formula & symmetry & case & method & remark & result \\
\hline
TiTa8 & I4/mmm & (110) surface, 13.9 Å film & vdW-DF & doubtful: it includes the strain energy of another functional's geometry & surface energy σ 2.36 J m-2 \\
intermetallic Sc₈Ta & I4/mmm & - & PET-MAD-S 1.6 (machine-learned potential) & - & min. optical phonon freq. at Γ (imag. as negative) 91.08 cm-1 \\
Ba3Au4 & R-3 & neutral Au vacancy (site 2 of 3), 28-atom cell, Au-rich & GGA-PBEsol & - & E_form 0.62 eV \\
intermetallic Y₆RhZn₅ & C2/m & - & HSE06 hybrid DFT & - & density of electronic states g(E) within roughly 0.4 eV on either side of the Fermi level 0.529 states/eV per atom \\
intermetallic V₂Pt₃Zn(110) slab & P4/mmm & 7.7 Å film & BEEF-vdW & doubtful: it includes the strain energy of another functional's geometry & surface energy σ 2.19 J m-2 \\
Cu2 Hg1 Se1 Sn1 Te3 & Cm & S incorporated on the Se sublattice (S_Se), 1 in 4 & r2SCAN meta-GGA & - & density of electronic states g(E) within roughly 0.4 eV on either side of the Fermi level 0.127 states/eV per atom \\
Co3PtAl4 & R3 & - & GGA-PBEsol & - & formation energy per atom -0.58 eV per atom \\
PuRu₂Si₂ (plutonium ruthenium silicide) & I4/mmm & (100)-oriented surface, 8.2 Å film & GGA-PBEsol & - & total magnetic moment per atom 1.02 Bohr magnetons per atom \\
As1 Br1 Cl1 P1 Sr4 & P2/m & - & DFT-LDA & doubtful & electron band mass 0.38 m_0 \\
CoNi2Sn4 & C2/m & (110) surface, 7.6 Å film & GGA-PBEsol & - & work function 4.49 eV \\
SrSnF₆ (strontium tin fluoride) & Fm3̄m & Ga incorporated on the Sn sublattice (Ga_Sn), 1 in 4 & r2SCAN+rVV10 & - & total spin moment per cell 1 Bohr magnetons; largest local spin magnetic moment μ_spin 0.163 Bohr magnetons \\
As5 I1 Te7 & P1 & Se incorporated on the As sublattice (Se_As) (site 1 of 5), 1 in 10 & r2SCAN+D3(BJ) & - & substitution energy 0.62 eV \\